We ran HSE06 + SOC on hole transport in red mercuric iodide and found that its Seebeck coefficient at 600 K (doping 1e+18 per cm³) is 552 μV/K, its Seebeck coefficient at 600 K (doping 1e+19 per cm³) is 358 μV/K, its Seebeck coefficient at 600 K (doping 1e+20 per cm³) is 192 μV/K and its Seebeck coefficient at 600 K (doping 1e+21 per cm³) is 92 μV/K. When electrons in antiperovskite Li3OBr (Pm-3m) is calculated with HSE06 + SOC, the Seebeck coefficient at 600 K (doping 1e+18 per cm³) is -588 μV/K, the Seebeck coefficient at 600 K (doping 1e+19 per cm³) is -391 μV/K, the Seebeck coefficient at 600 K (doping 1e+20 per cm³) is -203 μV/K and the Seebeck coefficient at 600 K (doping 1e+21 per cm³) is -72 μV/K. We ran r²SCAN + SOC on conduction electrons in cesium silver antimony chloride double perovskite (Fm-3m) and found that its Seebeck coefficient at 600 K (doping 1e+18 per cm³) is -578 μV/K, its Seebeck coefficient at 600 K (doping 1e+19 per cm³) is -381 μV/K, its Seebeck coefficient at 600 K (doping 1e+20 per cm³) is -192 μV/K and its Seebeck coefficient at 600 K (doping 1e+21 per cm³) is -54 μV/K. When holes in MgPSeS2 (C2/m) is calculated with HSE06 + SOC, the Seebeck coefficient at 600 K (doping 1e+18 per cm³) is 698 μV/K, the Seebeck coefficient at 600 K (doping 1e+19 per cm³) is 500 μV/K, the Seebeck coefficient at 600 K (doping 1e+20 per cm³) is 305 μV/K and the Seebeck coefficient at 600 K (doping 1e+21 per cm³) is 126 μV/K. When hole transport in wurtzite indium arsenide (P63mc) is calculated with HSE06 + SOC, the Seebeck coefficient at 600 K (doping 1e+18 per cm³) is 378 μV/K, the Seebeck coefficient at 600 K (doping 1e+19 per cm³) is 332 μV/K, the Seebeck coefficient at 600 K (doping 1e+20 per cm³) is 163 μV/K and the Seebeck coefficient at 600 K (doping 1e+21 per cm³) is 67 μV/K. When conduction electrons in rhombohedral Au3SbS3 (R3c) is calculated with r²SCAN + SOC, the Seebeck coefficient at 600 K (doping 1e+18 per cm³) is -626 μV/K, the Seebeck coefficient at 600 K (doping 1e+19 per cm³) is -428 μV/K, the Seebeck coefficient at 600 K (doping 1e+20 per cm³) is -235 μV/K and the Seebeck coefficient at 600 K (doping 1e+21 per cm³) is -74 μV/K. When holes in Bi12GeO20 (I23) is calculated with r²SCAN + SOC, the Seebeck coefficient at 600 K (doping 1e+18 per cm³) is 718 μV/K, the Seebeck coefficient at 600 K (doping 1e+19 per cm³) is 519 μV/K, the Seebeck coefficient at 600 K (doping 1e+20 per cm³) is 323 μV/K and the Seebeck coefficient at 600 K (doping 1e+21 per cm³) is 144 μV/K. We ran r²SCAN + SOC on hole transport in tetragonal AgIn2AsTe2 (I-4m2) (remark: The undoped crystal's own electrons and holes change the coefficient by 10 μV/K or more up to 10¹⁹ per cm³ at 300 K, up to 10¹⁹ at 600 K and up to 10²⁰ at 900 K, and the second set's often at heavier doping and lower temperature too. Those values, of which some even have their sign reversed, hang on the gap, and on giving electrons and holes the same relaxation time. r2SCAN usually makes a gap too narrow. HSE06 gives these bands a gap of 0.34 eV) and found that its Seebeck coefficient at 600 K (doping 1e+18 per cm³) is -53 μV/K, its Seebeck coefficient at 600 K (doping 1e+19 per cm³) is 157 μV/K, its Seebeck coefficient at 600 K (doping 1e+20 per cm³) is 193 μV/K and its Seebeck coefficient at 600 K (doping 1e+21 per cm³) is 94 μV/K. When hole transport in monoclinic KH3PO3F (P21/c) is calculated with HSE06 + SOC (remark: The holes are so heavy that they may hop rather than move in bands, which the calculation assumes), the Seebeck coefficient at 600 K (doping 1e+18 per cm³) is 774 μV/K, the Seebeck coefficient at 600 K (doping 1e+19 per cm³) is 575 μV/K, the Seebeck coefficient at 600 K (doping 1e+20 per cm³) is 376 μV/K and the Seebeck coefficient at 600 K (doping 1e+21 per cm³) is 171 μV/K. When conduction electrons in orthorhombic LuIrSi (Pnma) is calculated with r²SCAN + SOC (remark: The undoped crystal's own electrons and holes change the coefficient by 10 μV/K or more up to 10²¹ per cm³ at 300 K, up to 10²¹ at 600 K and up to 10²¹ at 900 K, and the second set's often at heavier doping and lower temperature too. Those values hang on the overlap, and on giving electrons and holes the same relaxation time. HSE06 gives these bands no gap), the Seebeck coefficient at 600 K (doping 1e+18 per cm³) is -10 μV/K, the Seebeck coefficient at 600 K (doping 1e+19 per cm³) is -10 μV/K, the Seebeck coefficient at 600 K (doping 1e+20 per cm³) is -10 μV/K and the Seebeck coefficient at 600 K (doping 1e+21 per cm³) is -10 μV/K. When hole transport in cubic Rb2SeCl6 (Fm-3m) is calculated with r²SCAN + SOC, the Seebeck coefficient at 600 K (doping 1e+18 per cm³) is 765 μV/K, the Seebeck coefficient at 600 K (doping 1e+19 per cm³) is 566 μV/K, the Seebeck coefficient at 600 K (doping 1e+20 per cm³) is 367 μV/K and the Seebeck coefficient at 600 K (doping 1e+21 per cm³) is 163 μV/K. We ran HSE06 + SOC on electrons in Cs3PdH5 (P4/mbm) and found that its Seebeck coefficient at 600 K (doping 1e+18 per cm³) is -646 μV/K, its Seebeck coefficient at 600 K (doping 1e+19 per cm³) is -449 μV/K, its Seebeck coefficient at 600 K (doping 1e+20 per cm³) is -256 μV/K and its Seebeck coefficient at 600 K (doping 1e+21 per cm³) is -102 μV/K. When hole transport in monoclinic SrSnSiS4 (P21/m) is calculated with r²SCAN + SOC, the Seebeck coefficient at 600 K (doping 1e+18 per cm³) is 676 μV/K, the Seebeck coefficient at 600 K (doping 1e+19 per cm³) is 479 μV/K, the Seebeck coefficient at 600 K (doping 1e+20 per cm³) is 288 μV/K and the Seebeck coefficient at 600 K (doping 1e+21 per cm³) is 132 μV/K. When electrons in delta-GaSe (P63mc) is calculated with r²SCAN + SOC, the Seebeck coefficient at 600 K (doping 1e+18 per cm³) is -616 μV/K, the Seebeck coefficient at 600 K (doping 1e+19 per cm³) is -420 μV/K, the Seebeck coefficient at 600 K (doping 1e+20 per cm³) is -237 μV/K and the Seebeck coefficient at 600 K (doping 1e+21 per cm³) is -93 μV/K. When conduction electrons in orthorhombic SrLaAgSe2S (Cmcm) is calculated with HSE06 + SOC, the Seebeck coefficient at 600 K (doping 1e+18 per cm³) is -549 μV/K, the Seebeck coefficient at 600 K (doping 1e+19 per cm³) is -352 μV/K, the Seebeck coefficient at 600 K (doping 1e+20 per cm³) is -170 μV/K and the Seebeck coefficient at 600 K (doping 1e+21 per cm³) is -54 μV/K. When hole transport in monoclinic PdSnS3 (C2/m) is calculated with r²SCAN + SOC (remark: The undoped crystal's own electrons and holes change the coefficient by 10 μV/K or more up to 10¹⁸ per cm³ at 900 K, and the second set's often at heavier doping and lower temperature too. Those values hang on the gap, and on giving electrons and holes the same relaxation time. r2SCAN usually makes a gap too narrow. HSE06 gives these bands a gap of 1.97 eV), the Seebeck coefficient at 600 K (doping 1e+18 per cm³) is 620 μV/K, the Seebeck coefficient at 600 K (doping 1e+19 per cm³) is 422 μV/K, the Seebeck coefficient at 600 K (doping 1e+20 per cm³) is 230 μV/K and the Seebeck coefficient at 600 K (doping 1e+21 per cm³) is 89 μV/K. When holes in InGa2AlS6 (C2/c) is calculated with HSE06 + SOC, the Seebeck coefficient at 600 K (doping 1e+18 per cm³) is 723 μV/K, the Seebeck coefficient at 600 K (doping 1e+19 per cm³) is 524 μV/K, the Seebeck coefficient at 600 K (doping 1e+20 per cm³) is 326 μV/K and the Seebeck coefficient at 600 K (doping 1e+21 per cm³) is 129 μV/K. We ran HSE06 + SOC on hole transport in tetragonal AgZnPS4 (I-4) and found that its Seebeck coefficient at 600 K (doping 1e+18 per cm³) is 708 μV/K, its Seebeck coefficient at 600 K (doping 1e+19 per cm³) is 510 μV/K, its Seebeck coefficient at 600 K (doping 1e+20 per cm³) is 318 μV/K and its Seebeck coefficient at 600 K (doping 1e+21 per cm³) is 156 μV/K. When hole transport in tetragonal TmAgTe2 is calculated with HSE06 hybrid DFT, the Seebeck coefficient at 600 K (doping 1e+18 per cm³) is 476 μV/K, the Seebeck coefficient at 600 K (doping 1e+19 per cm³) is 285 μV/K, the Seebeck coefficient at 600 K (doping 1e+20 per cm³) is 141 μV/K and the Seebeck coefficient at 600 K (doping 1e+21 per cm³) is 78 μV/K. When hole transport in trigonal SrZrV2O8 (P-3m1) is calculated with HSE06 + SOC, the Seebeck coefficient at 600 K (doping 1e+18 per cm³) is 711 μV/K, the Seebeck coefficient at 600 K (doping 1e+19 per cm³) is 513 μV/K, the Seebeck coefficient at 600 K (doping 1e+20 per cm³) is 317 μV/K and the Seebeck coefficient at 600 K (doping 1e+21 per cm³) is 148 μV/K. When conduction electrons in orthorhombic molybdenum trioxide (Cmcm) is calculated with r²SCAN + SOC, the Seebeck coefficient at 600 K (doping 1e+18 per cm³) is -677 μV/K, the Seebeck coefficient at 600 K (doping 1e+19 per cm³) is -479 μV/K, the Seebeck coefficient at 600 K (doping 1e+20 per cm³) is -284 μV/K and the Seebeck coefficient at 600 K (doping 1e+21 per cm³) is -101 μV/K. When electrons in Zn4OS3 (P-43m) is calculated with HSE06 + SOC, the Seebeck coefficient at 600 K (doping 1e+18 per cm³) is -391 μV/K, the Seebeck coefficient at 600 K (doping 1e+19 per cm³) is -202 μV/K and the Seebeck coefficient at 600 K (doping 1e+20 per cm³) is -67 μV/K. We ran HSE06 + SOC on hole transport in triclinic BOS (P1) and found that its Seebeck coefficient at 600 K (doping 1e+18 per cm³) is 581 μV/K, its Seebeck coefficient at 600 K (doping 1e+19 per cm³) is 384 μV/K, its Seebeck coefficient at 600 K (doping 1e+20 per cm³) is 196 μV/K and its Seebeck coefficient at 600 K (doping 1e+21 per cm³) is 68 μV/K. We ran r²SCAN + SOC on conduction electrons in tetragonal ordered Mg0.25Hg0.25Zn0.5Se (I-42m) and found that its Seebeck coefficient at 600 K (doping 1e+18 per cm³) is -332 μV/K, its Seebeck coefficient at 600 K (doping 1e+19 per cm³) is -153 μV/K and its Seebeck coefficient at 600 K (doping 1e+20 per cm³) is -48 μV/K.